Simulation summary

According to PET-OMat-S (machine-learned potential), Sr4TeSe3 (space group Pm-3m) has a bulk modulus of 39 GPa.
At the SevenNet-l3i5 (machine-learned potential) level, GaInO$_3$ (space group Cm) shows an energy of formation of -1.6 eV/atom.
At the r2SCAN meta-GGA level, NaAgCl$_2$ (space group P4/mmm) (1 + 1 superlattice) shows a mean electron mass of 0.32 m_e.
At the DFT (PBEsol) level, KNaLi$_2$Te$_2$ (space group Pccm) (2 + 2 superlattice) shows a volume of 27 Å³/atom.
At the DFT-LDA level, Li2Zn3Te4 (space group P-43m) shows an energy of formation of -0.6 eV/atom.
According to rev-vdW-DF2, HfZrTa$_2$Se$_8$ (space group P2/m) has an energy of formation of -1.1 eV/atom.
According to PET-MAD-S 1.6 (machine-learned potential), CuAgAl$_2$Se$_4$ (space group I-4) (1 + 1 superlattice) has a bulk modulus of 61 GPa.
At the PET-OMat-S (machine-learned potential) level, CoNiAl$_2$ (space group P4/mmm) shows a volume of 12 Å³/atom.
According to DFT-LDA, In2IBr (space group Amm2) (1 + 1 superlattice) has a mean electron mass of 0.22 m_e.
According to PET-OMat-S (machine-learned potential), FeCoPtNi (space group Pmmm) has a shear modulus (Hill average) of 96.31 GPa, a Young's modulus (Hill average) of 244.9 GPa and a highest zone-centre vibration of the computed cell of 239.4 cm⁻¹.
According to DFT (PBEsol), HfVO$_4$ (space group P-42$_1$m) (2 + 2 superlattice) has a volume of 11 Å³/atom.
According to DFT (PBEsol), Ir$_2$Au$_3$ (space group Immm) has an energy of formation of 0.4 eV/atom.
At the MACE-MPA-0+D3(BJ) (machine-learned potential) level, WSeTe (space group P-6m2) shows a volume of 22 Å³/atom.
According to HSE06@PBE, PdPtAs$_4$ (space group P-1) (1 + 1 superlattice) (remark: doubtful: the k-points may have missed a band edge, or a crossing of bands) has a calculated band gap of 0.7 eV.
According to DFT (PBEsol), FeCoNi (space group I4mm) has a density of states within about 0.4 eV of the Fermi level of 1.119 states/eV per atom, a spin polarisation near the Fermi level of -50.73 % and a largest spin moment on one atom of 2.471 μB.
At the SevenNet-l3i5 (machine-learned potential) level, MnFeCo$_2$Pd$_2$Ni$_2$ (space group Pmmm) (2 + 2 superlattice) shows a volume of 13 Å³/atom.